Calculated properties

According to a mean-field microkinetic model on rev-vdW-DF2 (worse than guessing on published processes), thermal ALD cycle Rh(CH2CHCH2)(CO)2/purge/O3/purge/H2/purge for Rh growth on Rh(100) (doses: 10 Pa for 2 s then 100 Pa for 10 s then 100 Pa for 10 s, with 5 s purges) (remark: this model missed its lab check; the model has no sink for the precursor's carbon, so any that stays limits growth; saturation is unsure, as dense layers rebuild the surface; self-limited growth) has a net Rh gain per ALD cycle at a substrate temperature of 100 °C of 3.1 atoms/nm², a net Rh gain per ALD cycle at a substrate temperature of 200 °C of 4.4 atoms/nm², a net Rh gain per ALD cycle at a substrate temperature of 300 °C of 4.4 atoms/nm² and a net Rh gain per ALD cycle at a substrate temperature of 400 °C of 4.4 atoms/nm².